InP, phosphorus–cadmium defect pair (P_In–Cd_In), in the q = -1 charge state; r2SCAN; Q_P (Bader, single atom at r = 4.8 Å from the defect centre) -0.82 e; Q_P (Bader, single atom at r = 5.0 Å from the defect centre) -0.81 e; Q_In (Bader, single atom at r = 5.2 Å from the defect centre) 0.80 e; Q_P (Bader, single atom at r = 5.3 Å from the defect centre) -0.82 e